| crystal | symmetry | system | method | remark | result | measured |
|---|---|---|---|---|---|---|
| TiZr2C | P-6m2 | - | SevenNet-0 (machine-learned potential) | - | bulk elastic modulus 100 GPa | - |
| Al4Ni2ScY | Amm2 | - | GGA-PBEsol | without LO-TO splitting | highest optical phonon frequency at Γ 386 cm⁻¹ | - |
| Mg2SnRb2Te4 | C2/m | - | GGA-PBEsol | - | electron effective mass m* 0.43 mₑ | - |
| AlGaS3 | Cc | - | WC | - | calculated E_g 2.1 eV | - |
| SrN6 | Fddd | pressurized to 7.5 GPa | GGA-PBEsol | without LO-TO splitting | highest optical phonon frequency at Γ 2219 cm⁻¹ | - |
| GaSc3O | Pm-3m | - | PET-OMat-S (machine-learned potential) | - | G_Hill 61.67 GPa; polycrystalline Young's modulus (Hill) 153.5 GPa; elastic tensor component C11 188.2 GPa; elastic tensor component C12 56.10 GPa; elastic tensor component C44 58.93 GPa; Poisson's ratio from the Hill-averaged bulk and shear moduli 0.244 | - |
| NbPb2YO6 | C2/m | - | r²SCAN | - | electron effective mass m* 0.35 mₑ | - |
| ordered MgZn0.75Hg0.25As | P1 | - | r²SCAN | - | frequency of the lowest Γ-point optical mode (negative values denote imaginary frequencies) 36.22 cm⁻¹ | - |
| CdB2GeO6 | R-3 | - | r²SCAN | - | heat of formation -2.1 eV/atom | - |
| GaBaSr2 | P4mm | - | r²SCAN | - | density of states within about 0.2 eV of the Fermi energy 0.750 states/eV per atom; mean Fermi velocity ⟨v_F⟩ 3.287 10⁵ m/s | - |
| In2SnBr2I2 | C2/m | - | HSE | - | calculated E_g 1.6 eV | - |
| WBa2O4 | I4/mmm | - | HSE | - | frequency of the lowest Γ-point optical mode (negative values denote imaginary frequencies) 91.29 cm⁻¹ | - |
| ordered Ba0.5Sr0.5AgP | P-3m1 | under biaxial strain of -2.4% in the (0001) plane | PBEsol+SOC | - | calculated E_g 0.0 eV | - |
| Ag2Pt5Pd | Immm | -1.6% [001] uniaxial strain | r²SCAN+SOC | - | calculated E_g 0.0 eV | - |
| CuRhTi | I4mm | - | r²SCAN | - | heat of formation -0.5 eV/atom | - |
| InGaAs2O8 | P-1 | - | MACE-MPA-0 (machine-learned potential) | - | heat of formation -1.5 eV/atom | - |
| MgHf2Ti | P4/mmm | - | HSE | - | density of states within about 0.2 eV of the Fermi energy 0.577 states/eV per atom; mean Fermi velocity ⟨v_F⟩ 2.974 10⁵ m/s; G_Hill 52.62 GPa; polycrystalline Young's modulus (Hill) 129.6 GPa; elastic tensor component C11 170.9 GPa; elastic tensor component C12 39.90 GPa | - |
| Ni2RhTa | P4/mmm | - | GGA-PBEsol | without LO-TO splitting | highest optical phonon frequency at Γ 257 cm⁻¹ | - |
| silica | I-4 | - | LMBJ | - | calculated E_g 9.5 eV | SiO2 (phase not stated): band gap = 9.0 eV (300 K) |
| BiAgLi2Cl6 | R3 | - | GGA-PBEsol | - | elastic tensor component C13 19.32 GPa; elastic tensor component C33 38.16 GPa; elastic tensor component C44 8.35 GPa; Poisson's ratio from the Hill-averaged bulk and shear moduli 0.350; polycrystalline longitudinal elastic wave velocity v_l 3.158 km s⁻¹; speed of sound (shear waves, polycrystal) 1.518 km s⁻¹ | - |
| RbInI2 | C2/c | - | GGA-PBEsol | - | bulk elastic modulus 13 GPa | - |
| ScInAl2N4 | R-3m | at 5 GPa | r²SCAN | - | relative change in volume ΔV/V_0 -2.035 % | - |
| YPSe4 | P-1 | - | HSE06+D3 | - | volume per atom 28 Å³ per atom | - |
| TiNiAl2 | Cmcm | - | PET-OMAD-S (machine-learned potential) | - | bulk elastic modulus 128 GPa | - |
| Ru3InSi2 | P4/mmm | - | GGA-PBEsol | - | bulk elastic modulus 226 GPa | - |
| SrAl2Ga2S7 | P-1 | - | GGA-PBEsol | - | volume per atom 24 Å³ per atom | - |
| Cu2Ge | P-62m | - | GGA-PBEsol | - | calculated E_g 0.0 eV | - |
| ZrBaP2 | R-3m | - | PET-OMAD-S (machine-learned potential) | - | G_Hill 42.17 GPa; polycrystalline Young's modulus (Hill) 106.5 GPa; elastic tensor component C11 121.0 GPa; elastic tensor component C12 38.49 GPa; elastic tensor component C13 54.86 GPa; elastic tensor component C33 138.2 GPa | - |
| Ba6S5Te | C2/m | - | r²SCAN | - | mean distance between the barium site and the 6 closest atoms 3.270 angstrom | - |
| AlRu6Si | P4/mmm | - | GGA-PBEsol | without LO-TO splitting | highest optical phonon frequency at Γ 302 cm⁻¹ | - |
| Al2GaIrSc3Ge2 | Amm2 | - | HSE | - | density of states within about 0.2 eV of the Fermi energy 0.208 states/eV per atom | - |
| InZnZrHf | P4mm | - | HSE | - | density of states within about 0.2 eV of the Fermi energy 0.745 states/eV per atom; mean Fermi velocity ⟨v_F⟩ 3.384 10⁵ m/s | - |